{"compound": "ScTaO4 (scandium tantalate)", "space_group": "P2/m, No. 10", "method": "MACE-MPA-0+D3(BJ) (machine-learned potential)", "bulk modulus [GPa]": 84}
{"compound": "C2 N2 Nb1 Zr3", "space_group": "R-3m, No. 166", "method": "PBEsol", "bulk modulus [GPa]": 272}
{"compound": "LaScCu4", "space_group": "P6/mmm", "method": "PET-OMAD-S (machine-learned potential)", "remark": "doubtful: it relaxed to a cell whose proportions differ from the given one's by over 8%", "bulk modulus [GPa]": 78}
{"compound": "Mo5 Ti2", "space_group": "R-3m, No. 166", "method": "PET-MAD-S 1.6 (machine-learned potential)", "bulk modulus [GPa]": 174}
{"compound": "Al2 As1 B1 P2", "space_group": "I-4m2, No. 119", "method": "PET-OMAD-S+D3(BJ) (machine-learned potential)", "bulk modulus [GPa]": 100}
{"compound": "Ag8 P1", "space_group": "I4/mmm, No. 139", "method": "PET-OMat-S (machine-learned potential)", "bulk modulus [GPa]": 87}
{"compound": "Ir1 La1 Ni2", "space_group": "R3m, No. 160", "method": "PBEsol", "bulk modulus [GPa]": 111}
{"compound": "Bi1 Sb4 Sn5", "space_group": "I4/mmm, No. 139", "method": "PET-OMat-S (machine-learned potential)", "bulk modulus [GPa]": 50}
{"compound": "Ca1 Ir1 Zn2", "space_group": "Cmcm, No. 63", "method": "PBEsol", "bulk modulus [GPa]": 52}
{"compound": "Bi1 Na1 Sr1", "space_group": "P-62m, No. 189", "method": "PET-OMAD-S (machine-learned potential)", "bulk modulus [GPa]": 26}
{"compound": "Al2 As3 B4 P1 Sb2", "space_group": "Cm, No. 8", "method": "HSE06", "bulk modulus [GPa]": 103}
{"compound": "In1 Pd3", "space_group": "Fmmm, No. 69", "method": "PET-OMAD-S (machine-learned potential)", "bulk modulus [GPa]": 162}